Calculated properties

Ag₂In₃Sn₂ (No. 12), (110) face, 8.4 Å thick layer by r2SCAN+SOC (remark: doubtful: it includes the strain energy of another functional's geometry) -> specific surface energy 0.35 J/m²
SnTe₂ (No. 164), (0001) face, 11.4 Å thick layer by HSE06 hybrid DFT (remark: doubtful: it includes the strain energy of another functional's geometry) -> specific surface energy 0.00 J/m²
PtPd₂Ge₄ (No. 166), (112̄0) face, 5.9 Å thick layer by DFT (PBEsol) -> specific surface energy 1.06 J/m²
4H-Ag (No. 194), (112̄0) face, 8.6 Å thick layer by DFT (PBEsol) -> specific surface energy 1.13 J/m²; vs experimental value: Ag (Fm-3m): mean surface energy 1.14 J/m² (crystal-vapour)